Calculated properties

Task: estimate the r2SCAN+rVV10 result for the V_O[0] defect (6-fold site) in cubic NiMg6O8 (Fm-3m) (cell size N_atoms = 60).
Answer: total spin moment per cell 2 μB and largest atomic spin magnetic moment 0.515 μB

Q: What does PBEsol give for a tetragonal CuCo2Ti3(1 1 0) slab (P4/mmm) (thickness t = 4.2 Å)?
A: The vacuum work function is 4.16 eV.

Task: estimate the r2SCAN result for La substituting for Yb in Yb4Os7Ge6 (Im-3m) (1 in 8) (remark: doubtful).
Answer: near-Fermi-level density of states (DOS, window half-width ≈ 0.4 eV) 1.631 states/eV per atom

Q: What does TASK give for rhombohedral Mg3CaO8 (R-3)?
A: The mh* (harmonic average over directions) is 1.278 m_e.

Task: estimate the HSE06 result for Ti4Nb4Mo7Pb (Immm) (close pair) (remark: doubtful: it includes the strain energy of another functional's geometry).
Answer: pair binding energy (negative = bound) 0.021 eV

Task: estimate the HSE06 result for a nanosheet of Pt3S2Se4.
Answer: VBM depth below vacuum 6.26 eV

Task: estimate the PBEsol result for a trigonal Al6Cu2AgNi(11-20) slab (P3m1) (thickness t = 8.3 Å).
Answer: vacuum work function 4.66 eV

Task: estimate the r2SCAN+D3(BJ) result for a hexagonal AlTi4SiN2(11-20) slab (P-6m2) (thickness t = 4.4 Å).
Answer: near-Fermi-level density of states (DOS, window half-width ≈ 0.2 eV) 0.714 states/eV per atom

Task: estimate the r2SCAN+D3(BJ)-ATM result for the V_Pd[0] defect in tetragonal Pd2Nb3 (I4/mmm) (cell size N_atoms = 25).
Answer: near-Fermi-level density of states (DOS, window half-width ≈ 0.4 eV) 0.757 states/eV per atom

Task: estimate the r2SCAN result for Ti3Nb3Ge2Si (P31m).
Answer: lattice parameter a 6.839 angstrom and cell length c 3.606 angstrom

Task: estimate the WC result for the (010) surface of Cd2Zn3S5 (Cm) (7.8 Å film) (remark: doubtful: it includes the strain energy of another functional's geometry).
Answer: E_surf 0.53 J m-2

Task: estimate the r2SCAN result for tetragonal Ru2VMg (P4/mmm).
Answer: near-Fermi-level density of states (DOS, window half-width ≈ 0.4 eV) 0.683 states/eV per atom

Task: estimate the r2SCAN result for monoclinic Ti2Te3 (C2/m).
Answer: volume 25.5 Å^3/atom

Task: estimate the PBEsol result for a tetragonal NpOS(1 0 0) slab (P4/nmm) (thickness t = 3.7 Å) (remark: doubtful).
Answer: vacuum work function 4.83 eV

Q: What does MACE-MPA-0 (machine-learned potential) give for Mn2CoPd8 (C2/m)?
A: The Hill shear modulus is 53.36 GPa, the E_Hill is 142.8 GPa, the highest zone-center phonon frequency of the computed cell is 202.8 cm-1, the Poisson's ratio (Voigt–Reuss–Hill average) is 0.338, the longitudinal wave velocity of the polycrystalline aggregate is 4.604 km s⁻¹ and the S-wave velocity of the polycrystalline material is 2.278 km s⁻¹.

Task: estimate the LDA result for a monoclinic AuRh2Mg8(0 0 1) slab (C2/m) (thickness t = 12.4 Å).
Answer: vacuum work function 2.51 eV

Task: estimate the r2SCAN result for an orthorhombic SnTa2Se4(1 0 0) slab (Imm2) (thickness t = 5.1 Å).
Answer: mean nearest-neighbour (NN) spacing 2.587 angstrom, geometric slab thickness excluding atomic radii 3.880 angstrom and shortest interatomic distance d_min 2.509 angstrom

Task: estimate the rVV10 result for the Bi_Te defect in rhombohedral magnesium telluride (R-3m) (1 of 14 replaced).
Answer: substitutional energy 2.28 eV

Q: What does PBEsol give for a tetragonal NiPd2Pt2Fe5(1 1 0) slab (P4mm) (thickness t = 3.7 Å)?
A: The E_surf is 2.34 J m-2.

Task: estimate the HSE06 result for an orthorhombic Au2KRb(1 1 0) slab (Amm2) (thickness t = 10.0 Å).
Answer: VBM depth below vacuum 3.25 eV

Task: estimate the r2SCAN result for a tetragonal NiY5Se4(1 1 0) slab (I4/m) (thickness t = 12.6 Å).
Answer: E_surf 0.75 J m-2

Q: What does r2SCAN give for KRb2Ag3O6 (P2/m)?
A: The average distance between Rb and its 10 nearest neighbours is 2.946 angstrom and the average distance between K and its 10 nearest neighbours is 2.921 angstrom.

Q: What does HSE06 give for the F_O defect (site 2 of 5) in orthorhombic silica (Cmc21) (1 of 16 replaced)?
A: The ⟨dNN⟩ (dopant site, 2-fold coordination) is 1.910 angstrom and the change in cell volume per atom is 3.669 %.

Task: estimate the r2SCAN result for an orthorhombic NiEr2BaO5(1 0 0) slab (Immm) (thickness t = 3.7 Å).
Answer: electron affinity (EA) 1.98 eV